crystal	space group	system	method	remark	result
Mg8TeS3Se4	R-3m	-	PBEsol	-	electron band mass 0.29 m₀
AlYO<sub>3</sub>	P3m1	(11-20)-oriented surface, 5.0 Å thin film	HSE06@PBE	-	E<sub>vac</sub> − E<sub>CBM</sub> 2.29 eV
PdAuSn<sub>6</sub>Bi<sub>2</sub>	P2	-	LDA	doubtful: it includes the strain energy of another functional's geometry	formation enthalpy -0.13 eV per atom
Nb<sub>4</sub>TaC<sub>4</sub>N	Amm2	-	PBE	-	volume 11.4 Å^3/atom